DFT results

Q: What does HSE06 give for the (10-10) surface of ZrPdSi (zirconium palladium silicide) [No. 189] (film thickness 22.8 Å)?
A: The work function is 3.18 eV.

Task: estimate the PBEsol result for the (010) surface of Ti3C2N [Immm] (6.4 Å film).
Answer: work function 3.77 eV

Q: What does r2SCAN-L give for the (10-10) surface of Ti6BP2 [P-62m] (22.6 Å film)?
A: The work function is 3.81 eV.

Q: What does HSE06 give for the (010) surface of CaMn2Bi2 [P21/m] (6.1 Å film) (remark: not the ground state; doubtful)?
A: The work function is 3.34 eV.

Q: What does HSE06 give for Br_Se (next to 1 Nb and 2 Se) in a sheet of NbSe5 (niobium selenide) (sublattice concentration 1/30)?
A: The work function is 4.38 eV.

Q: What does vdW-DF-C09 give for a neutral Te vacancy (site 1 of 3) in a sheet of PtPdTe3Se (24-atom cell) (remark: doubtful)?
A: The work function is 5.52 eV.

Q: What does HSE06 give for the (1 0 0) intermetallic La2Ni2Ga surface [No. 127] (film thickness 10.8 Å)?
A: The work function is 2.51 eV.

Task: estimate the PBEsol result for the (100) surface of WRuNi2 [I4/mmm] (7.3 Å film).
Answer: work function 4.73 eV